Computed values

[optB88-vdW//rev-vdW-DF2] Al(iPr-amd) adsorbed on Cu(111), iPr-amd: N,N'-diisopropylacetamidinate (remark: the same calculation in rev-vdW-DF2 missed its lab check): formation energy taking Al(s), CH4(g), NH3(g) and H2(g) as the reference states = 4.11 eV
[optB88-vdW//rev-vdW-DF2] Rh(C2H4)2Cp adsorbed on Rh(211) (remark: the same calculation in rev-vdW-DF2 missed its lab check; some starts fell apart, so it may be short-lived): formation energy (against Rh(C2H4)2Cp(g)) = -2.90 eV, energy of formation from Rh(s), CH4(g) and H2(g) = 7.46 eV
[r2SCAN+rVV10//rev-vdW-DF2] adsorbed CHCHC on the Ru/Si-terminated (110) surface of CsCl-type RuSi (remark: the same calculation in rev-vdW-DF2 missed its lab check): formation energy relative to CH4(g) and H2(g) = 4.27 eV
[RPBE//rev-vdW-DF2] AlH(N(CH3)3) adsorbed on Mo(110) (remark: the same calculation in rev-vdW-DF2 missed its lab check): formation energy taking Al(s), CH4(g), NH3(g) and H2(g) as the reference states = 1.58 eV